Compound	System	Method	Remark	Result
bare W(110) slab	MoCl5 adsorbed on a full inhibitor layer of trichloro(propyl)silane (bound by Si(nPr)Cl3 → SiC3H7* + 3 Cl*; 1.3 per nm²), 1.48 nm² supercell	r²SCAN+rVV10	the inhibitors move aside, over an unknown barrier	nearest-neighbor distance from the molecule's Cl to surface W 2.47 Å; z-position of the precursor Mo relative to the top heavy atom of the undisturbed layer -0.5 Å; net molecular charge in the adsorbed state (Bader partitioning) -1.37 e
bare WC(0001), ending in W	HfCl4 adsorbed, 0.88 nm² supercell	r²SCAN+rVV10	a lower, reacted state exists; the adsorbed molecule has a nearly broken bond	nearest-neighbor distance from the molecule's Cl to surface W 2.56 Å; percentage elongation of the most stretched Hf-Cl bond of the adsorbate 22 %; net molecular charge in the adsorbed state (Bader partitioning) -0.70 e